First-principles data

Within DFT (r2SCAN), the (0001) facet of hexagonal La3NiIr2Zn3 (space group P-62m) (outermost layer La3Ni, subsurface Ir2Zn3) is found to have a vacuum work function of 2.74 eV.
The (001) facet of orthorhombic ScPtGa (space group Pnma) (outermost layer Sc, subsurface Pt) was studied in DFT (r2SCAN), where its average surface stress (f_xx + f_yy)/2 (positive in tension) equals 1.0 N/m.
The (010) facet of orthorhombic Ca3Au2Bi2 (space group Cmmm) (outermost layer Ca, subsurface Au and, on the other side, outermost layer Bi, subsurface Ca) was studied in r²SCAN+rVV10, where its mean specific surface energy equals 1.00 J/m^2 and its tensile surface stress averaged over both faces and all in-plane directions equals -0.7 N/m.
Within r²SCAN+rVV10 with HSE06 band edges, substitutional tantalum on the hafnium site in hexagonal HfS2 (space group P6_3/mmc) (remark: further charges may be stable) is found to have a no. of unpaired electrons for defect charge +1 of 0.00 and a no. of unpaired electrons for defect charge 0 of 1.
The (001) facet of triclinic Fe7Al12 (space group P-1) (outermost layer Al, subsurface Al and Fe) was studied in DFT (r2SCAN), where its mean specific surface energy equals 1.83 J/m^2 and its tensile surface stress averaged over both faces and all in-plane directions equals 1.4 N/m.
Within hybrid DFT (HSE06), hydrogen in an interstitial position in triclinic ordered Hf0.875Zr0.125O2 (space group P-1) is found to have an ε(+1/-1) − E_v of 3.96 eV and an E_c − ε(+1/-1) of 1.63 eV.
The (10-2) surface of PrSc3(BO3)4 (space group C2/c) (ending in half a plane of B4O12 over PrSc3) was studied in DFT (r2SCAN) (remark: 4f levels left out), where its energy of filled surface states above the top of the valence band equals 1.01 eV, its bulk CBM minus lowest unoccupied surface-state energy equals 0.15 eV and its average surface stress (f_xx + f_yy)/2 (positive in tension) equals 0.0 N/m.
Al on Sn's site in chalcopyrite ZnSnN2 (space group I-42d) was studied in r²SCAN with HSE06 band edges, where its ε(0/-1) − E_v equals 0.05 eV and its E_c − ε(0/-1) equals 1.12 eV.
Within r²SCAN with HSE06 band edges, substitutional nickel on the lead site in triclinic Pb2B2O5 (space group P1) (crystallographic site 1a located at 0.75, 0.49, 0.17) is found to have a no. of unpaired electrons for defect charge 0 of 2 and a no. of unpaired electrons for defect charge -1 of 1.
The (103) facet of tetragonal DyCu2Ge2 (space group I4/mmm) (outermost layer Cu, subsurface Ge) was studied in DFT (r2SCAN), where its shift of the outer Cu atoms toward the vacuum, relative to the slab midplane equals -0.39 Å.
Substitutional cobalt on the magnesium site in orthorhombic Mg3Nb2O8 (space group Cmce) (Wyckoff position 8e (0.25, 0.13, 0.25), at the chemical potential limit most favorable to the defect) was studied in r²SCAN with HSE06 band edges, where its defect formation energy E^f for a mid-gap Fermi level equals 0.33 eV.
monoclinic HgAs2 (space group C2/m) was studied in r²SCAN+rVV10, where its monolayer ionization potential equals 4.91 eV, its single-layer electron affinity equals 4.06 eV, its vertical distance between the top and bottom atoms of a layer equals 1.62 Å, its bulk layer spacing d equals 4.05 Å and its shortest interlayer contact distance d_min equals 3.37 Å.
Within r²SCAN+U, the (100) facet of cubic Ba2MnTeO6 (space group Fm-3m) (outermost layer a half layer of Ba, subsurface O, from the bulk band edges) is found to have a VBM depth below vacuum of 3.06 eV.
Within r²SCAN+rVV10 with HSE06 band edges, substitutional antimony on the selenium site in β-GaSe is found to have a no. of unpaired electrons for defect charge 0 of 1 and a no. of unpaired electrons for defect charge -1 of 0.00.
The (100) facet of orthorhombic CaNiIn4 (space group Cmcm) (outermost layer CaNiIn4, subsurface CaNiIn4) was studied in DFT (r2SCAN), where its shift of the outer Ni atoms toward the vacuum, relative to the slab midplane equals -0.18 Å and its shift of the outer Ca atoms toward the vacuum, relative to the slab midplane equals -0.06 Å.
Within r²SCAN+rVV10 with HSE06 band edges, a tellurium-on-zinc antisite defect in zinc-blende ZnTe (under the most favorable growth conditions for the defect) is found to have a defect formation energy E^f for a mid-gap Fermi level of 1.85 eV.
The indium-silicon pair (In_Ga–Si_As) in zinc-blende GaAs (space group F-43m) was studied in hybrid DFT (HSE06), where its total magnetic moment in charge state -1 equals 0 μB.
The barium-niobium pair (Ba_Hf–Nb_Hf) in monoclinic HfO2 was studied in PBE0, where its ε(-1/-2) − E_v equals 4.64 eV and its ε(-2/-3) − E_v equals 5.45 eV.
The (01-12) facet of rhombohedral LaMg2Ni9 (space group R-3m) (outermost layer 3 Ni, subsurface Mg) was studied in DFT (r2SCAN), where its vacuum work function equals 4.32 eV.
Substitutional oxygen on the nitrogen site in tetragonal CuPN2 (space group I-42d) was studied in r²SCAN with HSE06 band edges, where its zero-phonon transition energy for hole capture by the q = -1 defect equals 1.94 eV, its lattice relaxation energy for hole capture by the -1 charge state equals 0.33 eV, its average phonon energy for hole capture in charge state -1 equals 65 meV, its lower-bound Huang-Rhys factor for capture of a hole by the defect with charge -1 equals 5.1, its classical hole capture barrier (q = -1) equals 1.97 eV and its luminescence peak if a centre of charge -1 captures a hole radiatively equals 1.61 eV.
Within r²SCAN with HSE06 band edges, substitutional magnesium on the antimony site in valentinite (Sb2O3) (under the most favorable growth conditions for the defect) (remark: further charges may be stable) is found to have a defect formation energy E^f for a mid-gap Fermi level of 1.22 eV.
A random alloy of Y0.762Hf0.238NiAl (space group P-62m) was studied in DFT (r2SCAN), where its volume equals 17.4 Å³ per atom.
The (10-10) facet of hexagonal Zr5Ge3 (space group P6_3/mcm) (outermost layer Ge, subsurface Zr) was studied in DFT (r2SCAN), where its surface energy equals 1.82 J/m^2.
Within DFT (r2SCAN), a random alloy of Fe0.267Co0.733Ti2S4 (space group C2/m) is found to have a mean nearest-neighbour Fe–S distance of 2.44 Å and a mean nearest-neighbour Co–S distance of 2.42 Å.
Within r²SCAN+rVV10, the (100) facet of monoclinic La6P2Te3S (space group C2/m) (outermost layer La, subsurface TeS) is found to have a vacuum work function of 2.46 eV.
Within r²SCAN+rVV10, a self-trapped electron polaron in monoclinic C17H17NO4Zn (space group C2) is found to have a self-trapping energy of 0.11 eV, a level position below the CBM of 1.52 eV and a distortion energy E_dist of 1.41 eV.
Within DFT (r2SCAN), the neutral scandium vacancy in hexagonal ScCrC2 (space group P6_3/mmc) (Sc-rich) is found to have an energy of formation of 4.10 eV.
The (10-11) facet of rhombohedral Zr5C4N (space group R-3m) (outermost layer a half layer of C, subsurface Zr, C, Zr, C, Zr and C) was studied in DFT (r2SCAN), where its vacuum work function equals 3.93 eV.
Within r²SCAN with HSE06 band edges, V on Ga's site in Y3GaS6 (space group Cmc21) (in the growth that favours it most) is found to have a defect formation energy of the +2 charge state for E_F at the valence band edge of -0.99 eV, a defect formation energy of the +1 charge state for E_F at the valence band edge of -0.26 eV, a defect formation energy of the 0 charge state for E_F at the valence band edge of 0.83 eV, a defect formation energy of the -1 charge state for E_F at the valence band edge of 3.18 eV, a defect formation energy of the -2 charge state for E_F at the valence band edge of 6.36 eV and a defect formation energy of the -3 charge state for E_F at the valence band edge of 9.81 eV.
Within r²SCAN+rVV10 with HSE06 band edges, Mo vacancy in WMoSe4 (space group P-3m1) (in the growth that favours it most) (remark: further charges may be stable) is found to have a defect formation energy E^f for a mid-gap Fermi level of 3.31 eV.
Within r²SCAN+rVV10 with HSE06 band edges, interstitial H in Ba2YAlSe5 (space group P-1) (in the growth that favours it most) is found to have a defect formation energy of the +1 charge state for E_F at the valence band edge of 0.17 eV and a defect formation energy of the -1 charge state for E_F at the valence band edge of 3.57 eV.
Hydrogen in an interstitial position in orthorhombic Ca5Ga2As6 (space group Pbam) was studied in r²SCAN with HSE06 band edges (remark: further charges may be stable), where its ε(+1/-1) − E_v equals 0.23 eV and its E_c − ε(+1/-1) equals 0.47 eV.